Calculated properties

When WOI$_{2}$ in R-3 is calculated with r2SCAN+rVV10, the energy of formation is -0.8 eV per atom.
When a neutral O vacancy in NiCr$_{2}$GeO$_{6}$ in R3 is calculated with r2SCAN+U, the energy of a vacancy of the most electronegative element is 5.22 eV and the change of the net moment by a vacancy is 0.00 μB.
We ran r2SCAN+U on Mo5O12 in Ia-3d and found that its largest atomic moment is 1.68 μB, its magnetisation is 0.00 T and its lead of parallel spins over the best other order is -10.6 meV per magnetic atom.
We ran r²SCAN on YAg$_{2}$ScO$_{4}$ in P2/c and found that its density is 5.69 g/cm³, its energy above competing phases is 15 meV/atom and its cohesive energy is 5.63 eV/atom.
When CsSrH$_{3}$ in Pm-3m is calculated with SCAN, the density is 3.29 g/cm³.
Experiment gives LiAlH4 (P21/c) a cohesive energy of 1472.7 kJ/mol, or 2.5439 eV per atom (298 K). Experiment gives LiAlH4 (phase not stated) a density of 0.917 g/cm³ (298 K, monoclinic). When LiAlH$_{4}$ in P2/m (spin-unpolarized) is calculated with r2SCAN+rVV10, the density is 1.10 g/cm³ and the cohesive energy is 2.65 eV/atom.
We ran r²SCAN on Sr$_{4}$Rh$_{2}$Se$_{5}$F$_{4}$ in Pc (spin-unpolarized) and found that its energy of formation is -2.4 eV per atom.
We ran r2SCAN+U+rVV10 on Ni2SnRuO6 in R3 and found that its volume is 10 Å³ per atom.
When CoFeSe$_{3}$ in Pmn2$_{1}$ is calculated with r2SCAN+rVV10, the density is 5.12 g/cm³, the energy above competing phases is 169 meV/atom, the cohesive energy is 3.81 eV/atom and the states at Fermi level is 0.30 per eV per atom.
We ran r²SCAN on PtAl$_{4}$Ge$_{5}$ in P-1 and found that its net moment is 0.0 μB per atom.
When Cu$_{2}$ZrO$_{4}$ in P-1 is calculated with r²SCAN, the largest atomic moment is 0.60 μB, the magnetisation is 0.00 T and the lead of parallel spins over the best other order is -52 meV per magnetic atom.
We ran r²SCAN on Hf$_{5}$GaAs$_{3}$ in P6$_{3}$/mcm and found that its density is 12.14 g/cm³, its cohesive energy is 5.62 eV/atom and its states at Fermi level is 0.305 per eV per atom.
We ran r²SCAN on Ti$_{8}$Si in P6/mmm and found that its energy of formation is -0.1 eV per atom.
We ran r2SCAN+rVV10 on Pt$_{2}$TiSiS$_{6}$ in Cmc2$_{1}$ and found that its net moment is 0.0 μB per atom.
We ran HSE06 on Na4Ba8IBr3O24 in Pm-3m and found that its calculated band gap is 3.0 eV.
When YCrMoN4 in P21/m is calculated with r²SCAN, the volume is 14 Å³ per atom.
When the (311) surface of AsTeBr in F-43m is calculated with r2SCAN+rVV10, the surface energy is 0.3 J/m².
When TiVN2 in P2/c is calculated with r²SCAN, the bulk modulus is 273 GPa.
We ran r2SCAN+rVV10 on Mg$_{3}$O$_{2}$(TeO$_{3}$) in Pmn2$_{1}$ and found that its energy of formation is -2.3 eV per atom.
In experiments on TiO2 (tetragonal), the bulk modulus is 210.2 GPa (single crystal, 293 K, Reuss value from single-crystal elastic constants). We ran r²SCAN on TiO$_{2}$-OI and found that its bulk modulus is 234 GPa.
We ran r²SCAN on the (101) surface of Ag$_{2}$CuAsS$_{4}$ in I-42m and found that its surface energy is 0.3 J/m².
When BaV$_{3}$NS$_{4}$ in P1 is calculated with r²SCAN, the energy of formation is -1.4 eV per atom.
When La$_{2}$Ni$_{17}$ in R-3m (double counting: fixed, bands: r2scan, kelvin: 600) is calculated with r2SCAN+DMFT at 600 K with a fixed double counting, paramagnetic, the paramagnet's gap by DMFT is 0.0 eV, the paramagnet's largest lasting local moment along one axis by DMFT is 0.20 μB and the largest instantaneous local moment along one axis by DMFT is 1.01 μB.
We ran r²SCAN on SrLaCrRuO$_{6}$ in P2$_{1}$ and found that its energy of formation is -2.6 eV per atom.